First-principles data

According to DFT (r2SCAN), the (10-11) surface of Sc5Sn3 [P63/mcm] (ending in Sc over Sn) has a vertical relaxation of surface scandium (negative towards the centre of the slab) of -0.36 Å. According to hybrid DFT (HSE06), the point defect Ba_i in Ba3Al3As5 [R-3c] (remark: further charges may be stable) has a (2+/+) defect level above the top of the valence band of 1.17 eV and a (2+/+) defect level below the bottom of the conduction band of 0.78 eV. According to r2SCAN+rVV10, the (0001) face of disodium diselenide [P6_3/mmc] (top layer half a plane of Na, then Se, from the bulk band edges) has a CBM depth below vacuum of 2.8 eV. At the DFT (r2SCAN) level, the (101) face of Ba3GaO5 [I4/mcm] (top layer half a plane of O, then Ba) shows an average surface stress (fxx + fyy)/2 (positive in tension) of 0.1 N/m. At the hybrid DFT (HSE06) level, the (11-20) surface of CdGa4As4Se [R3m] (ending in CdGa4As4Se over CdGa4As4Se, from the bulk band edges) shows an ionization energy of 5.4 eV. According to DFT (r2SCAN), the Be_Al-Y_Al complex in aluminium nitride (remark: the host may rearrange around Be_Al–Y_Al(+1)) has a (+/0) defect level above the top of the valence band of -0.15 eV. According to r2SCAN+U, a chemically disordered alloy of Ni0.125Zn0.875WO4 [P2/c] has an E_form of -2.1 eV atom⁻¹. According to DFT (r2SCAN), the (201) face of Ni3Te2Se4 [C2/m] (top layer half a plane of Se, then Te and, on the other side, top layer half a plane of Se, then Se) has a surface energy averaged over both terminations of 0.38 J/m^2 and a directionally averaged mean tensile surface stress f of 1.6 N/m. According to DFT (r2SCAN), the (106) face of Ti8PdZn3 [P4/mmm] (top layer Ti8PdZn3, then Ti8PdZn3) has a γ_surf of 2.0 J/m^2. According to DFT (r2SCAN), the (311) face of C15 YNi2 (top layer Ni, then Y) has a WF of 3.6 eV. According to r2SCAN with HSE06 band edges, Ca on Sr's site in Sr2CaWO6 [P21/c] (in the growth that favours it most) (remark: further charges may be stable) has a defect formation energy at the valence band maximum (q = 0) of 0.17 eV. According to CCSD(T) embedded in RPA+, diffusion of interstitial gold in hafnium(IV) silicate (zircon-type, singly positive) (remark: this method missed its lab check) has a diffusion barrier along [0 0 1] of 0.12 eV. According to r2SCAN+rVV10 with HSE06 band edges, interstitial Tl in Tl2HfSe3 [P21/m] (in the growth that favours it most) (remark: further charges may be stable) has a defect formation energy at the valence band maximum (q = +1) of 0.89 eV and a defect formation energy at the valence band maximum (q = 0) of 1.69 eV. According to hybrid DFT (HSE06), the (1-10) face of C7H12Li2O11S [P-1] (top layer Li, then O and H, from the bulk band edges) has a CBM depth below vacuum of 2.1 eV. At the DFT (r2SCAN) level, a chemically disordered alloy of (Fe0.25Ni0.75)2MnAl [I4/mmm] shows an average first-neighbour Fe–Mn interatomic distance of 2.51 Å, an average first-neighbour Fe–Al interatomic distance of 2.49 Å, an average first-neighbour Ni–Mn interatomic distance of 2.50 Å and an average first-neighbour Ni–Al interatomic distance of 2.50 Å. At the DFT (r2SCAN) level, HfAl4C4 [P-3m1] shows an E_form of -0.4 eV atom⁻¹.